Computed values

Formula  Case  Functional  Remark  Result
borophosphosilicate glass with three B and two P to 14 Si (modelled as Si28B6P4O75)  one He atom, at one cell's bottleneck, in a ring of 5 Si, 1 B, 1 P and 7 O atoms, centred 2.16 Å from the nearest atom of the undisturbed glass, closest contact He to O 2.31 Å  PBE0-D3(BJ) on r2SCAN+rVV10 geometries  not checked against measurements; the glass is a bond-switching model  permeation barrier (highest point on the lowest-barrier path through the glass, relative to the free gas) 0.18 eV; diffusion barrier (highest point on the lowest-barrier path through the glass, relative to the lowest-energy site) 0.23 eV
near-interfacial V_O in model 2 of an amorphous SiO₂/InGaZnO₄ bilayer, both layers amorphous  2.1 Å into the amorphous InGaZnO4 from interface 2, total charge +1, reaction: H in the O vacancy → the vacancy + H on a nearby anion  HISS  one path at one site in one model; an end point may not be fully relaxed; may include a change elsewhere in the stack; the end differs between HSE06 and r2SCAN; not checked against measurements  reverse barrier 1.79 eV
SiGe:B (F-43m, [B] = 1.5×10²¹ cm⁻³, 6.25% of the Ge sublattice)  chemically ordered alloy, periodic neutral impurities, r2SCAN lattice of the undoped host, spin-orbit coupling neglected  TASK on r2SCAN geometries  not checked against measurements  Fermi-surface band velocity as a fraction of the undoped band's, corrected for folding by the dopant superlattice 0.99; retained spectral weight (unfolded band, Fermi surface) 98 %; B-projected weight of the band at E_F 2.7 %; projection of the pristine host band onto the atom the dopant replaces, at the Fermi surface 3.8 %
low-density a-InGaZnO₄ (ρ = 5.53 g/cm³)  Zn atom (bonded to 4 O; 2.44 Å from the defect) at interstitial H (charge +1; as a hydroxyl; nearest metals Zn at 2.4 Å, Zn at 2.5 Å, Zn at 2.7 Å, In at 3.1 Å and Ga at 3.4 Å)  HSE06 on r2SCAN geometries  such values missed their lab check; a learned potential made the glass; includes a lasting rearrangement of the glass  ⁶⁷Zn NQCC (C_Q) -44.3 MHz
splitting of surface-bound Zn(C₂H₅)(acac) into Zn(C₂H₅)* and acac* at Ru(0001)  acac: acetylacetonate  rev-vdW-DF2  this method puts whole depositions too far uphill  reaction energy with each species adsorbed separately -0.20 eV
sapphire (aluminum oxide)  Liᵢ defect, q = +1, defect density 1×10²⁰ cm⁻³, without phonon-carrier scattering, orientational average  HSE06 (partly with r2SCAN force constants) + T-matrix and Boltzmann transport  the same calculation in r2SCAN missed its lab check on dopants that give free carriers; the defect's scattering is probably a little low  decrease in the lattice contribution to the thermal conductivity at 300 K 7.6 %; increase in thermal resistivity at 300 K 2.2 m K/kW
amorphous Ta2O5 with 4.7 OH per nm²  (cyclopentadienyl)tris(dimethylamido)hafnium adsorbed, 1.27 nm² cell  transition-state theory on r2SCAN+rVV10  not checked against measurements; one patch of a glass that a learned potential made; the slab has a lower form  Arrhenius desorption activation energy of the intact molecule at 250 °C 1.88 eV; log10 of the pre-exponential factor for molecular desorption in s⁻¹ at 250 °C 21.9; log10[k_des,mol (s⁻¹)] at 150 °C -0.4; log10[k_des,mol (s⁻¹)] at 250 °C 3.9; log10[k_des,mol (s⁻¹)] at 350 °C 6.8; log10[k_des,mol (s⁻¹)] at 450 °C 8.8
silicon (Si)  S_Si-As_Si, charge +1, atom: S with 3 Si at 2.27 to 2.28 Å, part of the defect  HSE06 ΔSCF on r2SCAN geometries  such values missed their lab check, which had only other elements; one k-point can split like atoms by about 0.3 eV; less sure, as charge may have moved towards the hole  S 2p XPS chemical shift vs. S on the Si site (q = 0) 0.25 eV
elementary step SiBr₂I₂* + * → SiBrI₂* + Br* on tetragonal MoSi₂(112) with Si termination  -  harmonic transition-state theory on RPBE//rev-vdW-DF2  an adsorbate has partly split; the barrier may be far too high, as the path may not begin at the reactant's lowest pose; the saddle is mainly another motion than the bond's breaking  log10(k_1/s⁻¹), forward step, T = 200 °C 0.4; log10(k_1/s⁻¹), forward step, T = 300 °C 2.5; log10(k_1/s⁻¹), forward step, T = 400 °C 3.9
gas-phase dissociative electron attachment e⁻ + Hdmae → (CH3)2NCH2CH2⁻ + OH  parent molecule: 2-dimethylaminoethanol  B2GP-PLYP-D3(BJ)//ωB97X-D3(BJ)  not checked against measurements  thermochemical threshold at 0 K 3.83 eV
amorphous In-Ga oxide (In:Ga = 3:1)  O atom (bonded to 4 In at 2.13 to 2.32 Å), defect-free, quenched sample 1  LAK on r2SCAN geometries  such values missed their lab check; a learned potential made the glass  ¹⁷O NMR quadrupolar coupling parameter C_Q -1.91 MHz
amorphous mixed oxide of indium, gallium and zinc in the atomic proportions 1:2:1  In atom (bonded to 5 O; 2.56 Å from the defect) at interstitial H (charge -1; as H on metal; nearest metals Zn at 1.7 Å, In at 2.0 Å, In at 2.6 Å, Zn at 3.0 Å and Ga at 3.1 Å)  LAK on r2SCAN geometries  such values missed their lab check, which had only other elements; a learned potential made the glass; usually not the lowest form at this charge  ¹¹⁵In nuclear quadrupole coupling constant (C_Q) -300 MHz
gas-phase ligand-exchange reaction HfI₄ + AlH₃ → HfHI₃ + AlH₂I  -  PBE0-D3(BJ)//ωB97X-D3(BJ)  not checked against measurements  reaction enthalpy ΔH_r (298 K) 39.7 kJ/mol
surface reaction BH₂Cl_ads → BHCl_ads + H_ads on single-crystal Mo(321)  -  RPBE//rev-vdW-DF2  further bonds break past the saddle  reaction barrier measured from the adsorbed reactant 0.40 eV; transition-state level on the energy profile, with the gas-phase reactant as zero -1.60 eV
amorphous mixed oxide of indium, gallium and zinc in the atomic proportions 5:1:6  In atom (neighbours O at 2.02, 2.06, 2.14, 2.17 and 2.19 Å; nearest metal Ga at 3.07 Å; 2.64 Å from the defect) at an O vacancy (charge +1; the missing O was bonded to 1 In, 1 Ga and 2 Zn; nearest metals Ga at 1.7 Å, Zn at 1.8 Å, Zn at 2.0 Å, In at 2.6 Å and Zn at 3.3 Å)  HSE06 on r2SCAN geometries  not checked against measurements; a learned potential made the glass; this method's Ga and In couplings were 30 to 70% too small in two measured radicals; the isotropic part lacks core polarization; this form is never the stable one in HSE06  A_iso(¹¹⁵In) -38.6 MHz; principal ¹¹⁵In hyperfine coupling constant of least magnitude -32.0 MHz; ¹¹⁵In hyperfine coupling tensor principal component (intermediate in magnitude) -40.9 MHz; largest-magnitude eigenvalue of the In-115 hyperfine matrix -42.9 MHz
amorphous Ga-Zn oxide (Ga:Zn = 5:1)  O atom (bonded to 3 Ga; 3.68 Å from the defect) at interstitial H (charge -1; as a hydroxyl; nearest metals Ga at 2.4 Å, Ga at 2.6 Å, Ga at 2.6 Å, Ga at 2.8 Å and Zn at 2.8 Å)  r2SCAN  such values missed their lab check; a learned potential made the glass; it may ionize in a larger cell; metals trap two of the electrons, and in HSE06 such forms are almost never as stable as charge +1; includes a lasting rearrangement of the glass  ¹⁷O NMR quadrupolar coupling parameter C_Q 6.02 MHz; electric-field-gradient (EFG) asymmetry η 0.22
the aqueous cleavage of the Al-Sb bond of Al(OH)2(H2O)-SbH2 (a cluster model of AlSb) by acid hydrolysis with H3O⁺  3 further explicit waters, etchant at 1 mol/L, hydrolysis  B3LYP-D4/C-PCM  this method missed its lab check; the metal has fewer neighbors than in many solids, so may react far more easily than its film; the metal may hold too few waters; ωB97M-V's barriers on metals are below measured ones  G(top) − G(bottom) at 25 °C for the two points that set the ωB97M-V barrier 52.1 kJ/mol
cleavage of bromine from surface-bound SiBr₂I, with SiBrI and Br both staying adsorbed, on NbSi₂(10-12) terminated by silicon  -  rev-vdW-DF2  this method missed its lab check  reaction barrier measured from the adsorbed reactant 0.25 eV
shandite-type Pb₂Rh₃Se₂  structure optimized with r2SCAN  PBEsol + Boltzmann transport with a constant mean free path  not checked against measurements  transverse orbital magnetoresistance Δρ/ρ at Bλ = 100 T nm (averaged over three axes) 1.4 %; transverse orbital magnetoresistance Δρ/ρ at Bλ = 1000 T nm (averaged over three axes) 39 %; orbital contribution to the longitudinal magnetoresistance at Bλ = 100 T nm, averaged over x, y and z 1.0 %; orbital contribution to the longitudinal magnetoresistance at Bλ = 1000 T nm, averaged over x, y and z 28 %
aqueous species Si(OSiH₃)(OH)F–OSiH₃  reactant state, dash marks the bond to be attacked  ωB97M-V/SMD//B3LYP-D4  -  Wiberg bond index (WBI) for the Si-O bond to the departing group 0.75; IAO charge on the central Si atom 2.02 e; IAO atomic charge on the departing O atom -1.02 e; E_HOMO -11.228 eV; ε_LUMO (orbital may be diffuse) 0.647 eV
gas-phase electron-impact dissociative ionization TaH₂ + e⁻ → H⁺ + TaH + 2e⁻  -  CCSD(T)//ωB97X-D3(BJ)  not checked against measurements; a ground state's spin is unsure  thermochemical threshold at 0 K 16.29 eV
gas-phase dissociative ionization e⁻ + GeMeCl → GeCl + CH3⁺ + 2 e⁻  -  CCSD(T)//ωB97X-D3(BJ)  not checked against measurements  thermochemical threshold at 0 K 12.52 eV
cubic boron nitride  V_N-V_B, charge +1, spin 1/2, about Cs symmetry, nucleus: N with 3 B at 1.47 to 1.50 Å, 2.74 Å from the atom with the most spin, mean of 2 alike  HSE06  -  l = 1 component of the spin population in the atom's PAW sphere 0.068 electrons
amorphous mixed oxide of indium, gallium and zinc in the atomic proportions 3:1:1  In atom (bonded to 5 O; 2.57 Å from the defect) at an O vacancy holding one H (charge -1; as H on metal; the missing O was bonded to 3 In and 1 Ga; nearest metals Ga at 1.7 Å, In at 2.4 Å, In at 2.6 Å, In at 2.9 Å and In at 3.4 Å)  HSE06 on r2SCAN geometries  such values missed their lab check, which had only other elements; a learned potential made the glass; it may ionize in a larger cell; metals trap two of the electrons, and in HSE06 such forms are almost never as stable as charge +1; includes a lasting rearrangement of the glass  ¹¹⁵In nuclear quadrupole coupling constant (C_Q) 249 MHz
a-Si₂N₂O  one H2O molecule  transition-state theory on rev-vdW-DF2 on r2SCAN+rVV10 geometries  not checked against measurements; a learned potential made the glass; may hold only below about 10^2 Pa; for the intact gas, which may also react with the glass; uncertain by an order of magnitude or more; a real film may be far more permeable; in some cells the gas reacts beyond the saddle  median log10 gas permeability over 5 cells (mol·m⁻¹·s⁻¹·Pa⁻¹, dilute limit, 25 °C) -63.6
adsorbed CH₃CCHCCH₂ on the aluminum-terminated (001) surface of θ-phase CuAl₂ precovered by 10.9 oxygen atoms per square nanometer  surface cell area 1.46 nm²  rev-vdW-DF2  this method missed its lab check on clean surfaces; the surface itself rearranges; the layer rearranges into a higher form than its reference, and a lower one may exist; the layer has a lower arrangement that the search missed; may include a further rebuilding of the surface  ΔE_form (ref. CH₄(g) and H₂(g)) 4.57 eV; change in adsorbate binding energy from the clean surface (positive = weakened, negative = strengthened) 0.11 eV
gaseous Ti(SH)2  name: bis(sulfanyl)titanium  ωB97M-V without VV10//ωB97X-D3(BJ)  -  μ 3.62 D
the gas-phase dissociation HfCp(NMe2)3 → Hf(NMe2)3 + Cp  -  r2SCAN-D4//ωB97X-D3(BJ)  not checked against measurements  bond dissociation energy D_0 4.12 eV
an isolated pair of neutral Mg and Mo atoms  lowest electronic state found, relative to the separate atoms  scalar-relativistic PBE0  not checked against measurements  two-body interaction energy at 1.1 Å separation 65.53 eV; two-body interaction energy at 1.2 Å separation 43.46 eV; two-body interaction energy at 1.3 Å separation 29.06 eV; two-body interaction energy at 1.4 Å separation 19.88 eV; two-body interaction energy at 1.5 Å separation 14.06 eV; two-body interaction energy at 1.6 Å separation 10.17 eV
indium nitride (InN)  B_N defect, chemical potentials referenced to the elemental phases  HSE06  an unsure finite-size correction; not checked against measurements  formation energy ΔE_f with the Fermi level at the center of the bandgap 0.99 eV; favored charge state for the Fermi level at the gap center 2 e; ΔE_f(q = +2) with the Fermi energy at the VBM 0.31 eV
gas-phase reaction TiCp(OMe)3 + H2 → TiCpH(OMe)2 + MeOH  -  PBE0-D3(BJ)  not checked against measurements  apparent enthalpy barrier of the single step at 298 K, relative to infinitely separated reactants 134.8 kJ/mol; entropy of activation at 298 K and 1 bar (elementary step, from separated reactants) -134 J/(mol K)
monoclinic (P21/c) Hf0.5Zr0.5O2 with Co on 9.38% of the cation sites and compensating vacancies on 4.69% of the O sites  stress-free, one quasi-random Zr15Hf14Co3O61 cell  r2SCAN  not checked against measurements  pseudocubic short-axis length 5.142 Å; intermediate pseudocubic lattice parameter 5.152 Å; maximum pseudocubic lattice parameter 5.306 Å